Calculated properties

Task: estimate the SevenNet-0 (machine-learned potential) result for Au1 Pd2 V1 [P4/mmm] (uniaxial strain ε = -0.75% along [100]).
Answer: energy relative to the unstrained cell 0.441 meV/atom and uniaxial stress, positive in tension -1.262 GPa

Q: What does optPBE-vdW give for cubic BP (+2% uniaxial deformation along [110], cell otherwise fixed)?
A: The energy relative to the unstrained cell is 5.375 meV/atom and the uniaxial stress, positive in tension is 7.235 GPa.

Task: estimate the r²SCAN result for zinc-blende BeSe [F-43m] (+3% biaxial strain in the (001) plane, other dimensions held).
Answer: energy relative to the unstrained cell 16.81 meV/atom and mean in-plane stress, positive in tension 4.981 GPa

Q: What does PET-OMat-S (machine-learned potential) give for Fe1 Nb1 Ti2 V2 [C2/m] (-1.5% isotropic strain within the (100) plane)?
A: The energy relative to the unstrained cell is 4.725 meV/atom and the mean in-plane stress, positive in tension is -3.401 GPa.